First-principles data

Pd/Rh(100) (T = 440 K, F = 0.1 ML/s) / DFT-PBE / adatom diffusion barrier on a flat terrace 0.725 eV
Pd on Pd(100), at 400 K and 0.02 ML/s / VASP (PBE) / adatom diffusion barrier on a flat terrace 0.737 eV / log10 of the island density in cm⁻² 12.49 / exposed seed area fraction after 1 ML of deposition 31.3 % / atoms entering the seed layer via the exchange mechanism 0.0 %